Computed values

SrZn₂AlSi (C2) by r²SCAN -> density of electronic states g(E) within roughly 0.4 eV on either side of the Fermi level 0.219 states/eV per atom
TiRu (P4/mmm) by PBEsol+SOC -> density of electronic states g(E) within roughly 0.4 eV on either side of the Fermi level 0.295 states/eV per atom
Pd₃Pt₅Ag (Imm2) by PBEsol -> density of electronic states g(E) within roughly 0.4 eV on either side of the Fermi level 1.453 states/eV per atom, shear modulus (VRH average) 72.41 GPa, Hill-averaged Young's modulus 197.3 GPa, highest Gamma-point phonon wavenumber of the calculated cell 202.1 cm-1, mixing energy relative to Pt₈Ag and Pd₈Ag in the I4/mmm structure -19.51 meV per atom, Hill-averaged Poisson ratio 0.362
WPt₂Co (Cmmm) by PBEsol -> density of electronic states g(E) within roughly 0.4 eV on either side of the Fermi level 1.046 states/eV per atom, spin polarisation in the vicinity of the Fermi level -52.58 %, highest Gamma-point phonon wavenumber of the calculated cell 239.0 cm-1, largest local spin magnetic moment μ_spin 1.898 Bohr magnetons
L10 ZnPt (P4/mmm) by r²SCAN -> density of electronic states g(E) within roughly 0.4 eV on either side of the Fermi level 0.203 states/eV per atom, highest Gamma-point phonon wavenumber of the calculated cell 217.3 cm-1
Al₃GaP₂N₂ (I4/mmm) by LDA (VWN) -> density of electronic states g(E) within roughly 0.4 eV on either side of the Fermi level 0.261 states/eV per atom
SnPbGe₃Si₃ (Pm) by PBEsol -> density of electronic states g(E) within roughly 0.4 eV on either side of the Fermi level 0.111 states/eV per atom, shear modulus (VRH average) 36.72 GPa, Hill-averaged Young's modulus 91.94 GPa, highest Gamma-point phonon wavenumber of the calculated cell 386.0 cm-1, mixing energy relative to Sn₂Ge₃Si₃ and Pb₂Ge₃Si₃ in the Pm structure -0.799 meV per atom, Hill-averaged Poisson ratio 0.252
Pd₅In (P2/m) by OFR2 -> density of electronic states g(E) within roughly 0.4 eV on either side of the Fermi level 0.864 states/eV per atom
HfTiNi₃W (R3m) by HSE06 -> density of electronic states g(E) within roughly 0.4 eV on either side of the Fermi level 0.704 states/eV per atom, shear modulus (VRH average) 67.25 GPa, Hill-averaged Young's modulus 181.2 GPa, highest Gamma-point phonon wavenumber of the calculated cell 333.9 cm-1, mixing energy relative to HfTiNi₄ and HfTiW₄ in the F-43m structure 146.3 meV per atom, Hill-averaged Poisson ratio 0.347
Y₂SeS (R3m) by PBEsol -> density of electronic states g(E) within roughly 0.4 eV on either side of the Fermi level 0.254 states/eV per atom, highest Gamma-point phonon wavenumber of the calculated cell 328.1 cm-1
Al₆N₄PAs (P3m1) by PBEsol -> density of electronic states g(E) within roughly 0.4 eV on either side of the Fermi level 0.145 states/eV per atom
Mg₃Cu₃S₄Te₂ (P3m1) by SCAN -> density of electronic states g(E) within roughly 0.4 eV on either side of the Fermi level 0.573 states/eV per atom
La₄NiPt₃Si₄ (C2), external pressure of 0.5 GPa by r²SCAN+rVV10+SOC -> density of electronic states g(E) within roughly 0.4 eV on either side of the Fermi level 0.639 states/eV per atom
Mn3PtAs (P-4m2) by PBEsol+SOC -> density of electronic states g(E) within roughly 0.4 eV on either side of the Fermi level 0.792 states/eV per atom, largest local spin magnetic moment μ_spin 3.247 Bohr magnetons, highest atom-resolved orbital moment m_L in absolute value 0.024 Bohr magnetons
Co₄GaAl₃ (Pmmm) by LDA+SOC -> density of electronic states g(E) within roughly 0.4 eV on either side of the Fermi level 0.538 states/eV per atom
Ca₃NbSn₂O₉ (P-3m1) by AM05 -> density of electronic states g(E) within roughly 0.4 eV on either side of the Fermi level 0.284 states/eV per atom
Pt₆SnPb₅ (R32), under biaxial strain of -0.75% in the (0001) plane by OFR2 -> density of electronic states g(E) within roughly 0.4 eV on either side of the Fermi level 0.441 states/eV per atom, total energy per atom referenced to zero strain 1.691 meV per atom, average of the two in-plane principal stresses (tension taken as positive) -1.587 GPa
1T-MnSe₂ by vdW-DF-cx -> density of electronic states g(E) within roughly 0.4 eV on either side of the Fermi level 0.607 states/eV per atom, spin polarisation in the vicinity of the Fermi level -21.41 %, largest local spin magnetic moment μ_spin 2.983 Bohr magnetons; vs experiment: MnSe2 (cubic, Pa-3): ordered moment = 5 μB (for Mn, 4.2 K)
Nb₄Ni₄SiGe₃ (I4mm) by MN15-L -> density of electronic states g(E) within roughly 0.4 eV on either side of the Fermi level 0.699 states/eV per atom
Y6C3Se2S (C2/m), at 3 GPa by LDA -> density of electronic states g(E) within roughly 0.4 eV on either side of the Fermi level 0.154 states/eV per atom
Nb3V3C2N4 (P3m1) by PBEsol -> density of electronic states g(E) within roughly 0.4 eV on either side of the Fermi level 0.567 states/eV per atom, shear modulus (VRH average) 156.7 GPa, Hill-averaged Young's modulus 402.0 GPa, C11 517.0 GPa, C12 201.4 GPa, C13 207.0 GPa
BaTaO₃ (Pm-3m) by TPSS -> density of electronic states g(E) within roughly 0.4 eV on either side of the Fermi level 0.234 states/eV per atom
FeIr₃ (P4/mmm), under biaxial strain of +1.2% in the (110) plane by r²SCAN -> density of electronic states g(E) within roughly 0.4 eV on either side of the Fermi level 0.937 states/eV per atom, highest Gamma-point phonon wavenumber of the calculated cell 214.7 cm-1, largest local spin magnetic moment μ_spin 3.258 Bohr magnetons, total energy per atom referenced to zero strain 7.688 meV per atom, average of the two in-plane principal stresses (tension taken as positive) 7.217 GPa
Ba₂La₂InGa₃Al₄ (I4mm) by SG4 -> density of electronic states g(E) within roughly 0.4 eV on either side of the Fermi level 0.722 states/eV per atom